Computed values

Formula & Symmetry & Case & Method & Remark & Surface energy [J m⁻²] \\
\hline
BiVO$_3$ (1 0 0) & Pnma, #62 & t$_{film}$ = 5.6 Å & r2SCAN meta-GGA & - & 0.80 \\
ordered In$_{0.8}$Ga$_{0.2}$As (11$\bar{2}$0) & R3m, #160 & t$_{film}$ = 4.2 Å & LAK & doubtful: it includes the strain energy of another functional's geometry & 0.45 \\
MoTaO$_4$ (1 0 0) & I4$_1$md, #109 & t$_{film}$ = 3.4 Å & PBEsol+U & doubtful: it includes the strain energy of another functional's geometry & 1.38 \\
ZnBeSe$_2$ (1 1 0) & Pmn2$_1$, #31 & t$_{film}$ = 10.2 Å & r2SCAN+rVV10 & doubtful: it includes the strain energy of another functional's geometry & 1.06 \\
PbO2 & Pnnm & (100) surface, 12.5 Å film & MACE-MPA-0 (machine-learned potential) & doubtful & 0.69 \\
BiNiTe (1 1 0) & Pmn2$_1$, #31 & t$_{film}$ = 12.7 Å & MS-B86bl & doubtful: it includes the strain energy of another functional's geometry & 0.42 \\
Ga$_2$CoIr (1 1 0) & P4/mmm, #123 & t$_{film}$ = 8.3 Å & r2SCAN meta-GGA & - & 1.54 \\
HfY$_5$P$_6$ (0 1 0) & C2/m, #12 & t$_{film}$ = 11.7 Å & HSE06 hybrid DFT & doubtful: it includes the strain energy of another functional's geometry & 1.52 \\
TaNbMo2 & P4/mmm & (110) surface, 6.8 Å film & HSEsol+SOC & doubtful: it includes the strain energy of another functional's geometry & 3.27 \\
PdY$_2$As$_2$ (10$\bar{1}$0) & P6$_3$mc, #186 & t$_{film}$ = 14.7 Å & vdW-DF-cx & doubtful: it includes the strain energy of another functional's geometry & 1.77 \\
Rh$_6$Ti$_2$B (1 1 1) & Fm$\bar{3}$m, #225 & t$_{film}$ = 13.5 Å & BLYP & doubtful: it includes the strain energy of another functional's geometry & 1.79 \\
Ru$_2$YbGe$_2$ (1 0 0) & I4/mmm, #139 & t$_{film}$ = 6.3 Å & MACE-MPA-0 (machine-learned potential) & - & 1.66 \\
Sc3SeS2 & Immm & (001) surface, 5.6 Å film & r2SCAN meta-GGA & - & 1.25 \\
HgCu$_2$GeSe$_2$Te$_2$ (1 1 0) & Fmm2, #42 & t$_{film}$ = 8.9 Å & DFT (PBEsol) & - & 0.46 \\
AlInAsSb (11$\bar{2}$0) & R3m, #160 & t$_{film}$ = 10.8 Å & DFT-LDA & doubtful: it includes the strain energy of another functional's geometry & 0.59 \\
ZnAu$_2$Y$_3$ (1 1 0) & P4/mmm, #123 & t$_{film}$ = 5.0 Å & PET-OMAD-S (machine-learned potential) & - & 0.97 \\
Mo$_4$W$_3$Ta (0 1 0) & Immm, #71 & t$_{film}$ = 11.2 Å & PET-MAD-S 1.6 (machine-learned potential) & - & 3.15 \\
FeY$_2$C$_2$ (0 0 1) & C2/m, #12 & t$_{film}$ = 11.3 Å & HSE06 hybrid DFT & doubtful: it includes the strain energy of another functional's geometry & 1.89 \\
Zr6AuAg & I4/mmm & (100) surface, 9.0 Å film & EAM (force field) & - & 1.32 \\
AlAgSe$_2$ (11$\bar{2}$0) & R$\bar{3}$m, #166 & t$_{film}$ = 5.6 Å & SCAN & doubtful: it includes the strain energy of another functional's geometry & 0.46 \\
ordered Hg$_{0.6}$Zn$_{0.4}$Te (1 0 0) & Imm2, #44 & t$_{film}$ = 8.9 Å & HSE12 & doubtful: it includes the strain energy of another functional's geometry & 0.17 \\
Zr$_2$Hf$_3$C$_2$N$_3$ (1 1 0) & I4mm, #107 & t$_{film}$ = 6.8 Å & HSE06 hybrid DFT & doubtful: it includes the strain energy of another functional's geometry & 1.65 \\
Li2O & Pnma & (010) surface, 6.2 Å film & r2SCAN meta-GGA & - & 0.87 \\
GaCuZr$_4$ (1 0 1) & P4/mcc, #124 & t$_{film}$ = 4.1 Å & HSEsol & doubtful: it includes the strain energy of another functional's geometry & 1.86 \\